Simulation summary

GGA-PBEsol run on tetragonal Zr2TaGe2 (space group #127) finished: total magnetic moment per atom = 0.0 μ_B/atom
r²SCAN run on hexagonal TmNi3Ga2 (space group #191) (remark: 4f moments left out) finished: total magnetic moment per atom = 0.0 μ_B/atom
r2SCAN+rVV10 run on HfSiTe (space group P4/nmm) finished: total magnetic moment per atom = 0.0 μ_B/atom
r2SCAN+rVV10 run on 2H-tungsten diselenide finished: total magnetic moment per atom = 0.0 μ_B/atom
r2SCAN+rVV10 run on beta-rubidium oxalate finished: total magnetic moment per atom = 0.0 μ_B/atom
r²SCAN run on hexagonal BaPd3Au2 (space group #191) finished: total magnetic moment per atom = 0.0 μ_B/atom
r2SCAN+U run on Li3CoMn2O6 (space group C2) finished: total magnetic moment per atom = 0.0 μ_B/atom
r2SCAN+rVV10 run on tetragonal Li2ZnSnTe4 (space group #121) finished: total magnetic moment per atom = 0.0 μ_B/atom
r2SCAN+rVV10 run on monoclinic GeP (space group C2/m) finished: total magnetic moment per atom = 0.0 μ_B/atom
r²SCAN run on trigonal NiCuBi2 (space group #164) finished: total magnetic moment per atom = 0.0 μ_B/atom
r²SCAN run on monoclinic Mn5Al (space group #10) finished: total magnetic moment per atom = 0.0 μ_B/atom
r²SCAN run on orthorhombic Ta8Sn (space group #71) finished: total magnetic moment per atom = 0.0 μ_B/atom